1. hydroxylated monoclinic HfO2(001), with 7.6 bridging OH per nm², then modified (added HCl: 5.7 per nm²), recoil ejection of H2O from the surface, kick along the outward normal to the group H2O as a whole, which has 1 O-Hf bond to the surface and whose O lies 1.14 Å below the highest atom, 1.06 nm² cell at 0 K, one trajectory after a recoil of 1.915 eV: r²SCAN molecular dynamics (remark: may be off, as the trajectory didn't conserve energy well) magnetic moment within the H2O's atomic spheres (at 11.8 fs) 0.00 μB, magnetic moment within the H2O's atomic spheres (at 26.8 fs) 0.00 μB, magnetic moment within the H2O's atomic spheres (at 43.3 fs) 0.00 μB, magnetic moment within the H2O's atomic spheres (at 64.3 fs) 0.00 μB, magnetic moment within the H2O's atomic spheres (at 89.8 fs) 0.00 μB